Calculated properties

| compound | symmetry | case | theory | remark | result |
|---|---|---|---|---|---|
| bare (110) face of NiAl | - | surface Al atom (bonded to 6 Ni and 2 Al, and to 2 F of the adsorbate; 0.5 Å above the adsorbate-free surface's top heavy atom) beside reacted WF6 (split into F5W (on Al and Ni) and F (on Al)), coverage 1.08 per nm² | RPBE ΔSCF on r2SCAN+rVV10 geometries | its lab check passed, but had no case like this; other products may be lower | core-level Al 2p3/2 binding-energy shift (relative to the substrate's own line) 1.19 eV |
| the antiphase boundary on (3 1 0) with displacement vector 1/2[1 -1 1] in CsCl-type RhAl | - | - | r2SCAN + Landauer transport | this method missed its lab check on pure metals' clean boundaries | specific resistance 1.50 fΩ m²; mean electron reflection probability 40.4 %; Landauer conductance per area 0.2694 ×10¹⁵ S/m² |
| (-111)-oriented monoclinic ZrO2 after surface hydroxylation (4.5 × 10¹⁴ OH/cm² in bridging sites) | - | O atom (bonded to C, and to Zr of the surface; accepting an H bond from O) of intact adsorbed HCOOH, coverage 0.75 per nm² | HSE06 ΔSCF on r2SCAN+rVV10 geometries | its lab check passed, but had no case like this; at best metastable, as a reacted form is lower; a bond of the surface opens | core-level O 1s binding energy (from the vacuum level of the adsorbate-free surface, calibrated to one measured line) 535.72 eV; core-level O 1s binding-energy shift (relative to the substrate's own line) 1.08 eV |
| gas-phase DEA reaction PHCl + e⁻ → PCl⁻ + H | - | - | CCSD(T)//ωB97X-D3(BJ) | not checked against measurements | thermochemical threshold energy at 0 K 1.88 eV |
| gaseous ZrCpF2 | - | name: (cyclopentadienyl)difluorozirconium | ωB97X-D3(BJ) | - | shortest Zr-C distance (center to ligand) 2.460 Å; longest Zr-C distance (center to ligand) 2.507 Å; Zr-F distance (center to ligand) 1.936 Å; Cp-Zr-F angle 121 degrees; F-Zr-F angle 117 degrees |
| amorphous Si3N4 film surface with NH2 and NH site densities of 4.3 and 4.3 nm⁻², respectively | - | reaction N-H* + HfCl4 → N-HfCl3* + HCl at a full inhibitor layer of hexafluoroacetylacetone (enol) (bound by Hhfac + NH2* → C5HO2F6* + NH3; 1.7 per nm²), less one molecule per cell,, 1.16 nm² cell, gas at 10 Pa | transition-state theory on rev-vdW-DF2//r2SCAN+rVV10 | not checked against measurements; an unconfirmed saddle; its edge-sharing tetrahedra may be unusually reactive; one patch of a glass that a learned potential made; the slab has a lower form; with estimated vibrations | Arrhenius activation energy of the reaction from the adsorbed state (250 °C) 1.27 eV; log10 of the rate constant of the reaction from the adsorbed state in s⁻¹ (250 °C) 0.9; log10 of the reaction probability per collision (250 °C) -2.3 |
| defect-pyrochlore-type CdZrO3 | - | stress-free, space group Fd-3m | HSE06 on r2SCAN+rVV10 geometries | not checked against measurements; the defect-pyrochlore cell is probably only metastable; the defect-pyrochlore cell's phonons weren't tested | calculated band gap 0.73 eV |
| Si | Fd-3m | in tension along [100], other stresses relaxed | r2SCAN | - | true tensile stress (at 15% tensile strain) 21.3 GPa; true tensile stress (at 17.5% tensile strain) 24.4 GPa; true tensile stress (at 20% tensile strain) 26.9 GPa; true tensile stress (at 22.5% tensile strain) 28.8 GPa; true tensile stress (at 25% tensile strain) 30.1 GPa; true tensile stress (at 27.5% tensile strain) 30.6 GPa |
| gaseous tetrahydrofuran (THF) | - | O atom (bonded to 2 C), isolated molecule | r2SCAN+rVV10 | - | bond length O-C 1.43 Å |
| amorphous In-Ga-Zn oxide (In:Ga:Zn = 3:1:2) | - | O atom (bonded to 3 In and 1 Zn; 3.00 Å from the defect) at an O vacancy holding one H (charge +1; as H on metal; the missing O was bonded to 3 In; nearest metals In at 2.0 Å, In at 2.0 Å, In at 2.2 Å, Ga at 3.5 Å and Zn at 3.7 Å) | r2SCAN | such values missed their lab check; a learned potential made the glass; the sign means little, as η is near 1 | quadrupole coupling C_Q of ¹⁷O 1.68 MHz; field-gradient asymmetry η 0.90 |
| the gas-phase abstraction Pt(MeCp)(CH3)3 + Cl → Pt(MeCp)(CH2)(CH3)2 + HCl | - | - | ωB97X-D3(BJ) | - | C-H distance (reacting bond in the first reactant) 1.10 Å; C-H Mayer bond order (reacting bond in the first reactant) 0.96; Hirshfeld charge on the Pt in the first reactant 0.49 e; Hirshfeld charge on the C at the reaction site in the first reactant -0.22 e |
| Si3Ge (P-4m2) with In on 12.5% of the Ge sites (1.5×10²¹ cm⁻³) | - | ordered alloy, periodic array of neutral dopants, at the undoped r2SCAN lattice, site symmetry -42m | r2SCAN | not checked against measurements | mean nearest-neighbor distance of In 2.519 Å; displacement of In from the lattice site 0.00 Å; mean nearest-neighbor distance of the replaced atom in the undoped host 2.396 Å |